DFT results

When the 2D heterostructure PtSe₂/BiTeI is calculated with r2SCAN+rVV10, the binding energy Eb is 12.32 meV Å⁻², the d_interlayer is 3.57 Å and the interfacial dipole step ΔV is 0.068 eV.

We ran r2SCAN+rVV10 on the 2D heterostructure PtSTe/HfSeS and found that its binding energy Eb is 14.31 meV Å⁻², its d_interlayer is 3.563 Å and its interfacial dipole step ΔV is -0.154 eV.